Calculated properties

We ran LAK on r²SCAN geometries on an O atom (bonded to 1 In, 1 Ga and 1 Zn; 3.23 Å from the defect) at an O vacancy holding one H (charge -1; as H on metal; the missing O was bonded to 3 In and 1 Zn; nearest metals Zn at 1.7 Å, In at 1.9 Å, In at 2.0 Å, In at 2.4 Å and Ga at 3.7 Å) in non-crystalline In–Ga–Zn oxide with [In]:[Ga]:[Zn] = 2:1:1 (remark: such values missed their lab check; a learned potential made the glass; it may ionize in a larger cell; metals trap two of the electrons, and in HSE06 such forms are almost never as stable as charge +1) and found that its quadrupole coupling C_Q of ¹⁷O is 4.85 MHz.
We ran LAK on r²SCAN geometries on an O atom (bonded to 4 Zn at 1.96 to 2.02 Å) in non-crystalline In–Ga–Zn oxide with [In]:[Ga]:[Zn] = 2:1:3 (defect-free, quenched sample 4) (remark: such values missed their lab check; a learned potential made the glass) and found that its quadrupole coupling C_Q of ¹⁷O is -2.49 MHz.
When an O atom (bonded to 1 In and 3 Zn; 3.14 Å from the defect) at an O vacancy holding one H (charge +1; as H on metal; the missing O was bonded to 5 Zn; nearest metals Zn at 1.9 Å, Zn at 2.0 Å, Zn at 2.1 Å, Zn at 2.4 Å and Zn at 2.5 Å) in amorphous indium-zinc oxide (1:2 In:Zn) is calculated with LAK on r²SCAN geometries (remark: such values missed their lab check; a learned potential made the glass), the quadrupole coupling C_Q of ¹⁷O is 1.58 MHz.
We ran HSE06 on r²SCAN geometries on an O atom (bonded to 2 In and 1 Ga; 2.72 Å from the defect) at an O vacancy holding one H (charge +1; as H on metal; the missing O was bonded to 2 In and 2 Ga; nearest metals Ga at 1.8 Å, In at 2.2 Å, Ga at 2.3 Å, In at 2.4 Å and Ga at 3.4 Å) in amorphous indium-gallium oxide (2:1 In:Ga) (remark: such values missed their lab check; a learned potential made the glass; the structure isn't a minimum in HSE06) and found that its quadrupole coupling C_Q of ¹⁷O is 5.43 MHz.
We ran r²SCAN with semicore states on an O atom (bonded to 2 Ga and 2 Zn at 1.89 to 2.27 Å) in amorphous gallium-zinc oxide (1:2 Ga:Zn) (defect-free, quenched sample 3) (remark: such values missed their lab check; a learned potential made the glass) and found that its quadrupole coupling C_Q of ¹⁷O is -2.69 MHz.
When an O atom (bonded to 1 In and 2 Ga; 2.94 Å from the defect) at interstitial H (charge -1; as a hydroxyl; nearest metals Zn at 2.4 Å, Ga at 2.6 Å, In at 2.7 Å, In at 2.8 Å and Ga at 3.0 Å) in non-crystalline In–Ga–Zn oxide with [In]:[Ga]:[Zn] = 2:3:1 is calculated with LAK on r²SCAN geometries (remark: such values missed their lab check; a learned potential made the glass; it may ionize in a larger cell; metals trap two of the electrons, and in HSE06 such forms are almost never as stable as charge +1), the quadrupole coupling C_Q of ¹⁷O is 5.97 MHz.
When an O atom (bonded to 3 Ga at 1.81 to 2.03 Å) in amorphous In-Ga oxide (In:Ga = 1:5) (defect-free, quenched sample 5) is calculated with r²SCAN with semicore states (remark: such values missed their lab check; a learned potential made the glass), the quadrupole coupling C_Q of ¹⁷O is 4.68 MHz.
We ran LAK on r²SCAN geometries on an O atom (bonded to 3 Ga; 2.84 Å from the defect) at interstitial H (charge -1; as H on metal; nearest metals Ga at 1.6 Å, Ga at 1.8 Å, Ga at 3.3 Å, Ga at 3.3 Å and Ga at 3.4 Å) in amorphous Ga<sub>2</sub>O<sub>3</sub> (remark: such values missed their lab check; a learned potential made the glass; usually not the lowest form at this charge) and found that its quadrupole coupling C_Q of ¹⁷O is 4.83 MHz.
When an O atom (bonded to 1 In, 1 Ga and 1 Zn; 3.56 Å from the defect) at an O vacancy with one H 2.1 Å away (charge -1; as H on metal; the missing O was bonded to 1 Ga and 2 Zn; the metals nearest to the vacant site are Zn at 1.4 Å, Ga at 1.6 Å, Zn at 2.8 Å, Zn at 3.4 Å and Zn at 3.6 Å) in amorphous InGaZnO4 is calculated with r2SCAN (remark: such values missed their lab check; a learned potential made the glass; metals trap two of the electrons, and in HSE06 such forms are almost never as stable as charge +1), the quadrupole coupling C_Q of ¹⁷O is 5.01 MHz and the field-gradient asymmetry η is 0.46.
When an O atom (bonded to 1 In and 2 Ga; 2.68 Å from the defect) at interstitial H (charge -1; as H on metal; nearest metals In at 1.8 Å, In at 2.0 Å, Ga at 3.2 Å, Zn at 3.3 Å and Ga at 3.5 Å) in non-crystalline In–Ga–Zn oxide with [In]:[Ga]:[Zn] = 3:1:1 is calculated with r2SCAN (remark: such values missed their lab check; a learned potential made the glass; usually not the lowest form at this charge), the quadrupole coupling C_Q of ¹⁷O is 5.66 MHz and the field-gradient asymmetry η is 0.60.
We ran LAK on r²SCAN geometries on an O atom (bonded to 3 Ga; 2.61 Å from the defect) (the lower in coupling of 2 such) at an O vacancy holding two H (charge +2; as one H on metal and a hydroxyl; the missing O was bonded to 3 Ga; nearest metals Ga at 1.9 Å, Ga at 2.0 Å, Ga at 2.1 Å, Zn at 3.0 Å and Ga at 3.1 Å) in amorphous gallium-zinc oxide (5:1 Ga:Zn) (remark: such values missed their lab check; a learned potential made the glass) and found that its quadrupole coupling C_Q of ¹⁷O is 4.57 MHz.
When an O atom (of a hydroxyl; neighbours Ga at 1.88 Å (which has 4 O), Zn at 1.94 Å (4 O); H at 0.981 Å; 0.98 Å from the defect) at interstitial H (charge +1; as a hydroxyl; nearest metals Zn at 2.3 Å, Zn at 2.3 Å, Ga at 2.4 Å, Zn at 2.5 Å and Ga at 3.0 Å) in amorphous gallium-zinc oxide (1:1 Ga:Zn) is calculated with r2SCAN (remark: such values missed their lab check; a learned potential made the glass), the quadrupole coupling C_Q of ¹⁷O is 6.41 MHz and the field-gradient asymmetry η is 0.75.